{"compound": "intermetallic TaNiAl2", "space_group": "I-4m2", "system": "(100) slab, 3.7 Å thick film", "method": "PBE", "vacuum work function [eV]": 4.13}
{"compound": "Pb3C2Ge", "space_group": "P3m1", "system": "(11-20) slab, 3.9 Å thick film", "method": "WC", "remark": "doubtful", "vacuum work function [eV]": 4.24}
{"compound": "AuIn", "space_group": "P4/mmm", "system": "(110) surface, 5.3 Å film", "method": "PBE", "vacuum work function [eV]": 4.30}
{"compound": "Sn2GeTe5Se", "system": "2D sheet", "method": "r²SCAN", "remark": "doubtful", "vacuum work function [eV]": 5.37}